Simulation summary

formula & case & functional & remark & result \\
\hline
Ga dangling bond back-bonded to three N atoms near the interface of SiO$_2$ on the polar faces of Al$_{0.25}$Ga$_{0.75}$N & 0.6 Å into the Al0.25Ga0.75N from interface 1, the metal face, (0001), of Al0.25Ga0.75N against SiO2, total charge 0, reaction: Ga-F + H2O → Ga-OH + HF & hybrid DFT (HSE06) & one path at one site in one model; the climb out of an intermediate well exceeds this barrier; more than one step, with one saddle converged; not checked against measurements & reverse barrier 0.07 eV \\
clean (001) surface of anatase TiO$_2$ & etch step *Ti + *OH + HCl(g) → *Ti-Cl + H2O(g) (HCl turning OH into H2O; once the site has reacted with 1 HCl), periodic surface cell, 1.28 nm² in area & ωB97M-V//r2SCAN+rVV10 & not checked against measurements; a higher saddle may lie on the way; a lower path may exist; a spin crossing wasn't calculated; other bonds change too; the path doesn't form the gaseous product; the saddle covers only a later part of the step; the saddle covers only part of the step; the surface is metastable, as it has a lower form & reverse barrier (from the adsorbed products) 1.85 eV \\
bare monoclinic ZrO2(001) & etch step *Zr + *OH + HBr(g) → *Zr-Br + H2O(g) (HBr turning OH into H2O; once the site has reacted with 1 HBr), 1.07 nm² cell & HSE06-D3(BJ)//r2SCAN+rVV10 & not checked against measurements; a lower path may exist; other bonds change too; the barrier may be largely the molecule's release from another site; the path doesn't form the gaseous product; the surface is metastable, as it has a lower form & reverse barrier (from the adsorbed products) 1.79 eV; overall barrier (largest rise from any state to a later one, desorption included) 1.34 eV \\
zb-ZnS(110) at one H$_2$S per top-layer Zn, with 1/3 of the H$_2$S dissociated into SH and H & reaction S-H* + SiMe3(NMe2) → S-SiMe3* + HNMe2 (first ligand exchange), slab model with a 1.22 nm² lateral cell & rev-vdW-DF2//r2SCAN+rVV10 & r2SCAN+rVV10 missed its lab check on barriers; a barrierless path may exist; a higher saddle may lie on the way; a lower path may exist; the reference surface relaxed to a lower form; the saddle covers only a later part of the step; the saddle covers only part of the step & reverse barrier (from the adsorbed products) 0.96 eV \\
Si dangling bond back-bonded to three O atoms near the interface of SiO$_2$ on Si$_{0.5}$Ge$_{0.5}$(001) strained to Si & 3.6 Å into the amorphous SiO2 from interface 2, total charge 0, reaction: Si-H + H2O → Si-OH + H2 & RPBE & one path at one site in one model; an end point may not be fully relaxed; the products have a lower arrangement; not checked against measurements & reverse barrier 1.81 eV; reaction energy (final less initial state) -0.41 eV \\
Ge(111):H with one H per top Ge & etch step (*Ge)2GeI2 → the surface without it + GeI2(g) (GeI2 leaving; once the site has reacted with 1 HI), periodic surface cell, 1.25 nm² in area & HSE06-D3(BJ)//r2SCAN+rVV10 & r2SCAN+rVV10 missed its lab check on barriers; the product is barely a minimum; the saddle may be that of another motion & reverse barrier (from the adsorbed products) 0.00 eV \\
hydroxylated rutile SnO2(110), with 4.7 terminal OH and 4.7 bridging OH per nm² & reaction O-H* + SiMe3(NMe2) → O-SiMe3* + HNMe2 (first ligand exchange), 1.29 nm² cell & RPBE//r2SCAN+rVV10 & r2SCAN+rVV10 missed its lab check on barriers; a barrierless path may exist; a higher saddle may lie on the way; a lower path may exist; sensitive to the slab's thickness; the saddle covers only a later part of the step; the saddle covers only part of the step & reverse barrier (from the adsorbed products) 1.18 eV \\
amorphous SiO$_2$ with a free OH coverage of 1.4 per nm² & ligand transfer O* + GeF4 → O-GeF3* + F*, which hands F to a top Si atom (originally bonded to 4 O), periodic surface cell, 1.45 nm² in area & r2SCAN+rVV10 & not checked against measurements; a higher saddle may lie on the way; one patch of a glass that a learned potential made; the saddle covers only a later part of the step; the saddle covers only part of the step; the site is in a strained three-membered ring; the surface is metastable, as it has a lower form & reverse barrier 1.97 eV \\
As dangling bond with one As, one Ga and one In back-bond near the Al$_2$O$_3$/As-terminated In$_{0.5}$Ga$_{0.5}$As(001) interface & 1.4 Å into the In0.5Ga0.5As from interface 2, the lower As-terminated (001) face of In0.5Ga0.5As against Al2O3, total charge 0, reaction: among the atoms of As-Cl + H2O, a step that breaks As-Cl, Al-O, Al-O and O-H and forms As-O, O-H, O-Al, Al-Cl and Al-O & RPBE & one path at one site in one model; a more direct path may be much lower; an end point may not be fully relaxed; the climb out of an intermediate well exceeds this barrier; more than one step, with one saddle converged; not checked against measurements & reverse barrier 0.45 eV \\
dangling bond on an In atom bonded to two P and one O, close to the interface of In-terminated InP(001) with Al$_2$O$_3$ & 0.4 Å into the InP from interface 2, the lower cation-terminated (001) face of InP against Al2O3, total charge +1, reaction: In-H + H in a bond of the channel → bare In + H2 & HISS & one path at one site in one model; the atom ends bonded to another, not bare; the bonds that change differ from those named; not checked against measurements & reverse barrier 1.64 eV \\
Si dangling bond (Si₂Ge back-bonds) near the interface of SiO$_2$ with Si$_{0.75}$Ge$_{0.25}$(110) strained to the Si lattice & 0.8 Å into the Si0.75Ge0.25 from interface 2, total charge 0, reaction: Si-H → bare Si + H in a nearby bond & hybrid DFT (HSE06) & one path at one site in one model; the climb out of an intermediate well exceeds this barrier; more than one step, with one saddle converged; the products have a lower arrangement; this method missed its lab check & reverse barrier 0.64 eV \\
H/GaN(0001), with the reaction site excluded from the H coverage & reaction Mg(C5H5)2(g) + NH2* → NH(MgC5H5)* + C5H6(g) (exchange with a surface group; the two bonds swap partners) at a surface Ga atom, 0.75 ML H coverage, H on an adjacent Ga, 1.05 nm² surface cell & RPBE//r2SCAN+rVV10 & not checked against measurements; the surface rearranged as it relaxed & reverse barrier (largest rise from a minimum to a saddle) 1.10 eV \\
WO$_3$(001) (monoclinic phase, bare surface) & ligand transfer O* + Hacac → O-H* + acac*, which hands acac to a top W atom (originally bonded to 5 O), periodic surface cell, 1.08 nm² in area & rev-vdW-DF2//r2SCAN+rVV10 & not checked against measurements; a higher saddle may lie on the way; a lower path may exist; its electronic state is in doubt; other bonds change too; the saddle covers only part of the step; the saddle may be that of another motion & reverse barrier 0.07 eV \\
Si$_{0.5}$Ge$_{0.5}$(100) (2×1) reconstruction with one F on each atom of the dimers & etch step (*Ge)2(*SiF)GeF → the surface without it + GeF2(g) (GeF2 leaving, with its neighbour's F), periodic surface cell, 1.22 nm² in area & RPBE//r2SCAN+rVV10 & r2SCAN+rVV10 missed its lab check on barriers; for the first to leave a perfect terrace; one random arrangement of the alloy & reverse barrier (from the adsorbed products) 0.76 eV \\
unpassivated Cu$_2$O(111) surface & etch step *Cu + *OH + HCl(g) → *Cu-Cl + H2O(g) (HCl turning OH into H2O; once the site has reacted with 1 HCl), simulation box with 1.24 nm² in-plane area & HSE06-D3(BJ)//r2SCAN+rVV10 & not checked against measurements; a barrierless path may exist; a higher saddle may lie on the way; other bonds change too; the saddle covers only a later part of the step; the saddle covers only part of the step; the surface is metastable, as it has a lower form & reverse barrier (from the adsorbed products) 0.78 eV \\
β-Si$_3$N$_4$(0001) (NH$_2$: 6.0 nm⁻², NH: 6.0 nm⁻²) & etch step (*N)2(*NH)Ge(NH2) + HCl(g) → (*N)2(*NH)GeCl + NH3(g) (HCl replacing NH2; Ge in place of the reacting Si atom), simulation box with 1.50 nm² in-plane area & rev-vdW-DF2//r2SCAN+rVV10 & r2SCAN+rVV10 missed its lab check on barriers; a higher saddle may lie on the way; the saddle covers only a later part of the step; the saddle covers only part of the step & reverse barrier (from the adsorbed products) 1.07 eV \\
a regular O atom near the interface of SiO2 on Si(110) & 0.7 Å into the amorphous SiO2 from interface 1, total charge +1, reaction: H in a bond of the channel → H on the interface's O & HISS & one path at one site in one model; not checked against measurements & reverse barrier 1.63 eV \\
an O vacancy near the interface of amorphous Al2O3 on monolayer MoS2 & 6.2 Å into the amorphous Al2O3 from interface 1, total charge 0, reaction: the O vacancy + H2 → 2 H on its cations & HISS & one path at one site in one model; may include a change elsewhere in the stack; more than one step, with one saddle converged; not checked against measurements & reverse barrier 3.20 eV \\
H/AlN(0001), with the reaction site excluded from the H coverage & reaction GaCl(g) + NH2* → NH(GaHCl)* (insertion in a surface bond) at a surface Al atom, 0.75 ML H coverage, H on an adjacent Al, 1.00 nm² surface cell & ωB97M-V//r2SCAN+rVV10 & not checked against measurements; a lower path may exist; other bonds change too; the surface rearranged as it relaxed & reverse barrier 2.33 eV \\
bare bixbyite In2O3(111) & ligand transfer O* + COF2 → O-COF* + F*, which hands F to a top In atom (originally bonded to 5 O), 1.78 nm² cell & RPBE//r2SCAN+rVV10 & not checked against measurements; a barrierless path may exist; a higher saddle may lie on the way; the saddle covers only a later part of the step; the saddle covers only part of the step & reverse barrier 0.04 eV \\
N vacancy near the pseudomorphic Al$_{0.25}$Ga$_{0.75}$N/GaN(0001) interface & 4.2 Å into the GaN from interface 1, the Ga face, (0001), of GaN against Al0.25Ga0.75N, total charge +2, reaction: H in the N vacancy → the vacancy + H on a nearby anion & HISS & one path at one site in one model; the products have a lower arrangement; not checked against measurements & reverse barrier 0.99 eV; reaction energy (final less initial state) 1.68 eV \\
H-covered Si(001)-2×1 with unrebonded SB steps & reaction BH3(g) + H* → BH2* + H2(g) (exchange with a surface group; the two bonds swap partners) at a surface Si atom at a step's edge, 4.73 nm² cell & rev-vdW-DF2//r2SCAN+rVV10 & not checked against measurements; a higher saddle may lie on the way; the saddle covers only a later part of the step; the saddle covers only part of the step & reverse barrier (from the adsorbed products) 0.19 eV \\
H-covered GaN(0001), with one Mg atom in the nearest like top site that isn't bonded to the site & reaction H* + H* → H2(g) (recombinative desorption) at two neighbouring top atoms (Ga-H and Ga-H), H on three top atoms in four, 1.05 nm² cell & HSE06-D3(BJ)//r2SCAN+rVV10 & r2SCAN+rVV10 missed its lab check on barriers; a higher saddle may lie on the way; other bonds change too; the saddle covers only a later part of the step; the saddle covers only part of the step; the surface rearranged as it relaxed & reverse barrier (from the adsorbed products) 0.92 eV \\
4H-SiC(0001) with a monolayer of H (one on each outermost Si atom) & etch step (*C)Si(OH)3 + H2O(g) → *CH + Si(OH)4(g) (H2O breaking the last Si-C back bond; once the site has reacted with 2 H2O), simulation box with 0.98 nm² in-plane area & RPBE//r2SCAN+rVV10 & r2SCAN+rVV10 missed its lab check on barriers; may include the relief of strain in an etched pit; on the hexagonally stacked one of this polytype's two terraces & reverse barrier (from the adsorbed products) 4.86 eV \\